Within a mean-field microkinetic model on rev-vdW-DF2 (worse than guessing on published processes), Rh-on-Rh(111) thermal ALD with Rh[MeC(NMe)2](CO)2 and H2O2 half-cycles (doses: 10 Pa for 2 s then 100 Pa for 10 s, with 5 s purges, Me-amd: N,N'-dimethylacetamidinate) (remark: this model missed its lab check; depends on steps whose barriers are unknown; the model has no sink for the precursor's carbon, so any that stays limits growth; self-limited growth) is found to have a net Rh growth per cycle (200 °C) of 2.2 atoms/nm² and a net Rh growth per cycle (300 °C) of 3.9 atoms/nm².